We ran LDA on Hf3SnO8 (Amm2) and found that its hole mass (harmonic mean over directions) is 1.401 m_e. We ran PBEsol on trigonal lithium niobate and found that its hole mass (harmonic mean over directions) is 1.878 m_e. We ran vdW-DF2 on W4S7Te (Cm) (+1.6% uniaxial strain along [100]) and found that its hole mass (harmonic mean over directions) is 0.714 m_e. When Sn3N4 (I-43d) is calculated with GLLB-SC, the hole mass (harmonic mean over directions) is 0.951 m_e. When LiBiCl4 (C2/m) is calculated with PBE (remark: doubtful), the hole mass (harmonic mean over directions) is 1.586 m_e. We ran PBE on α-silicon nitride (P31c) (remark: doubtful) and found that its hole mass (harmonic mean over directions) is 1.425 m_e. We ran PBEsol on InScGaAlO6 (R3) (+1.5% uniaxial strain along [0001]) (remark: doubtful) and found that its hole mass (harmonic mean over directions) is 2.801 m_e. When SnGeSi14 (P-4m2) is calculated with TPSS, the hole mass (harmonic mean over directions) is 0.219 m_e. We ran PBEsol on CdZn3Te4 (P3m1) (-1.2% biaxial strain in the (0001) plane) and found that its hole mass (harmonic mean over directions) is 0.234 m_e, its energy relative to the unstrained cell is 2.777 meV/atom and its mean in-plane stress, positive in tension is -1.170 GPa. We ran optB88-vdW on CaScBiTe2Se2 (P2/m) and found that its hole mass (harmonic mean over directions) is 0.425 m_e. When SnC (tin carbide) (P63mc) is calculated with PBEsol, the hole mass (harmonic mean over directions) is 0.223 m_e. When Ga3AlAs4 (P3m1) is calculated with PBEsol, the hole mass (harmonic mean over directions) is 0.125 m_e.